Computed values

- RbCaPSe4 in P21/m: r2SCAN + SOC spin-orbit-induced spin splitting in the valence band 0.00 meV, k-linear spin-splitting coefficient of the valence band 0.00 eV Å, conduction-band spin splitting 0.00 meV, conduction-band spin-splitting coefficient α 0.00 eV Å
- rhombohedral Ba2CuIn6Ni in R-3m, rhombohedral: r²SCAN lightness (L*) 85, a* value 2, b* 4, CIELAB chroma 5
- cubic HRh6Ti2 in Fm-3m, cubic: r²SCAN Im ε_inter at ħω = 3 eV 27, Im ε_inter at ħω = 5 eV 7.3
- La4Rh4Ge3 in C2/c: r²SCAN maximum ρλ over the transport axes 46.4 ×10⁻¹⁶ Ω m²
- hexagonal O4Sn3Sr in P-62c, hexagonal: r²SCAN principal component of the electric field gradient at the strontium site -1.23 ×10²¹ V/m², asymmetry parameter of the electric field gradient at Sr 0.00, Sr quadrupolar coupling constant CQ (absolute value) 9.05 MHz, highest-frequency Sr NQR line 1.51 MHz, principal component of the electric field gradient at the tin site -28.6 ×10²¹ V/m², asymmetry parameter of the electric field gradient at Sn 0.40
- TiFePt14 in P4/mmm: r²SCAN DOS at EF 1.01 per eV per atom
- hexagonal MnN5Sr6 in P63/mcm, hexagonal: r²SCAN average Sr Bader charge 1.40 e, average Mn Bader charge 0.80 e, average N Bader charge -1.84 e
- Tl3Mg2SbS6 in C2/m: r²SCAN VB1–VB2 splitting 0.84 eV